Sc<sub>3</sub>TlB (Pm-3m); the bands' velocities (r²SCAN, with PBEsol's spin-orbit correction); Drude plasma energy at the r2SCAN level, with any correction for the spin-orbit interaction 2.63 eV
RbNa<sub>3</sub>Hg<sub>4</sub> (Pmma); the bands' velocities (r²SCAN, with PBEsol's spin-orbit correction); Drude plasma energy at the r2SCAN level, with any correction for the spin-orbit interaction 3.53 eV
La3HfPd12 (P4/mmm); the bands' velocities (r²SCAN, with PBEsol's spin-orbit correction); Drude plasma energy at the r2SCAN level, with any correction for the spin-orbit interaction 3.71 eV